zinc blende ZnO with Na on 8.33% of the cation sites and Y on 8.33% of the cation sites, stress-free, one quasi-random Zn40Na4Y4O48 cell
functional: r2SCAN+rVV10
average AIM (Bader) charge of Zn: 1.27 e
average AIM (Bader) charge of Y: 2.14 e
average AIM (Bader) charge of Na: 0.86 e
average AIM (Bader) charge of O: -1.31 e

gas-phase ion-pair formation e⁻ + NiCp(OH) → NiCp⁺ + OH⁻ + e⁻
functional: CCSD(T)//ωB97X-D3(BJ)
remark: not checked against measurements
reaction threshold energy from thermochemistry at 0 K: 9.25 eV

Mo(CO)6 on chlorinated m-HfO2(-111) with 2.3 on-top and 6.9 bridge-bonded Cl per nm², adsorbed as the whole molecule, 0.76 per square nanometre
functional: r2SCAN+rVV10
remark: not checked against measurements
adsorption energy, negative when adsorption is favourable: -0.48 eV

clean (001) surface of germanium with 2×1 periodicity, reaction H2S(g) → SH* + H* (dissociative adsorption) at the two atoms of one dimer (bare Ge and bare Ge), surface cell area 2.56 nm²
functional: RPBE//r2SCAN+rVV10
remark: not checked against measurements
binding energy before reaction (negative if bound): -0.26 eV
energy of reaction, from isolated reactants to product: -1.02 eV

quartz-type germanium(IV) oxide, Mg replacing Ge (Mg_Ge), total magnetic moment 1 μB for q = -1 and 0 μB for q = -2
functional: HISS
remark: the carrier changes its orbital on the way; such barriers missed their lab check, and real ones can be far lower
classical activation energy for electron capture at charge -1, from the CC diagram: 0.51 eV
electron capture barrier from Marcus theory (initial charge state -1): 0.66 eV
Marcus-theory energy barrier to hole capture, initial charge -2: 0.84 eV

In-Ga-Zn oxide (amorphous, 3:1:2 metal atomic ratio), O atom (bonded to 2 In and 1 Ga; 3.11 Å from the defect) at an O vacancy with one H 3.6 Å away (charge -1; as H on metal; the missing O was bonded to 3 In and 1 Ga; the metals nearest to the vacant site are Zn at 1.5 Å, Ga at 1.6 Å, In at 2.5 Å, Zn at 2.8 Å and Zn at 3.5 Å)
functional: HSE06 on r2SCAN geometries
remark: such values missed their lab check; a learned potential made the glass; it may ionize in a larger cell; metals trap two of the electrons, and in HSE06 such forms are almost never as stable as charge +1
¹⁷O quadrupolar coupling constant C_Q: 4.76 MHz

cubic scandium sesquioxide (#206), W interstitial (W_i)
functional: HSE06
remark: a lower state may be missing; a further charge may be stable; this method missed its lab check
maximum stable charge state, q_max: 6 e
minimum stable charge q_min: 0.00 e

amorphous Ga-Zn oxide (Ga:Zn = 5:1), Ga atom (bonded to 4 O at 1.81 to 1.88 Å) (the 2nd highest in coupling of 3 such), defect-free, quenched sample 5
functional: HSE06 on r2SCAN geometries
remark: such values missed their lab check; a learned potential made the glass
NQCC C_Q for Ga-71: 17.4 MHz

amorphous SiO2 slab bearing 4.1 OH per square nanometer of surface, gain peak (mostly the O-C stretch of CH3 bonded to O; the lower in wavenumber of 2 such) in the infrared difference spectrum (after less before, reacting groups only, field normal to the surface, 20 cm-1 line width) of the step O-H* + O-Hf(OMe)3* → (O)2Hf(OMe)2* + MeOH (earlier: Hf(OMe)4 monomer binds at O-H and loses OMe as MeOH), 1.5 nm² supercell
functional: r2SCAN+rVV10
remark: not checked against measurements; one small patch, and a learned potential made the glass; the product may have lower forms
integrated absorption intensity A gained per cell, as for one IR line of equal height: 160 km/mol

protonolysis reaction HfI4(g) + HCOOH(g) → Hf(HCOO)I3(g) + HI(g)
functional: collision-limit rate theory on r2SCAN-D4//ωB97X-D3(BJ)
remark: the same calculation in ωB97M-V missed its lab check on rates; no saddle was found, and the real rate may be far lower; a second search found a slower path, over a saddle
log10 rate constant (upper bound, cm3 molecule-1 s-1, 100 °C, high-P limit): -9.5
log10 rate constant (upper bound, cm3 molecule-1 s-1, 200 °C, high-P limit): -9.4
log10 rate constant (upper bound, cm3 molecule-1 s-1, 300 °C, high-P limit): -9.4
log10 rate constant (upper bound, cm3 molecule-1 s-1, 400 °C, high-P limit): -9.4

reaction AlH3(N(CH3)3)* → AlH3* + N(CH3)3* on Al/Sc-terminated Al3Sc(111) precovered with 2.5 (MeCp) per nm², 2.03 nm² surface supercell
functional: rev-vdW-DF2
remark: this method missed its lab check on clean surfaces' barriers; the surface itself rearranges; the layer rearranges into a higher form than its reference, and a lower one may exist; may include a further rebuilding of the surface; it binds differently on the clean surface; the clean surface's cell may differ in width
change in apparent activation energy relative to the clean surface, both measured from the gas phase: 0.53 eV

polar orthorhombic (Pca21) ZrO2 with Y on 3.12% of the cation sites and H on 1.56% of the anion sites, fully relaxed Zr31YO63H supercell, one special quasi-random structure
functional: r²SCAN
remark: not checked against measurements
a lattice parameter: 5.289 Å
cell length b: 5.079 Å
lattice constant c: 5.107 Å

H diffusion along the coincidence interface of W(001) with TiN(001), 8:9 lattice match, 45° rotation, strains of -0.2% and -0.2% in TiN
functional: r²SCAN
remark: this method missed its lab check; an idealized interface
E_m(H_i) along [010]: 0.52 eV
E_m(H_i) along [-100]: 0.52 eV

hexagonal titanium (#194), (1 1 -2 11) facet, stepped surface with (0001) terraces, unreconstructed
functional: r2SCAN+rVV10 on rescaled PBEsol geometries
remark: not checked against measurements; run without spin, though a magnetic state lies lower
electron work function: 3.9 eV

amorphous In-Ga-Zn oxide (In:Ga:Zn = 2:1:3), Zn atom (bonded to 4 O; 3.25 Å from the defect) at an O vacancy (charge 0; the missing O was bonded to 3 In and 1 Zn; nearest metals In at 2.2 Å, In at 2.3 Å, Zn at 2.4 Å, Zn at 3.2 Å and Zn at 3.2 Å)
functional: r²SCAN
remark: such values missed their lab check; a learned potential made the glass; it may ionize in a larger cell; includes a lasting rearrangement of the glass; the sign means little, as η is near 1
C_Q(⁶⁷Zn): 19.9 MHz
η_Q: 0.93

rhombohedral lanthanum aluminium oxide (#167), Mg replacing Al (Mg_Al), total magnetic moment 3 μB for q = +2 and 2 μB for q = +1
functional: DD-r2SCAN
remark: from an extrapolated curve; such values missed their lab check
Franck–Condon shift d_FC in charge state +2, from the geometry of charge state +1: 0.91 eV
S_HR in charge state +2, from the geometry of charge state +1: 24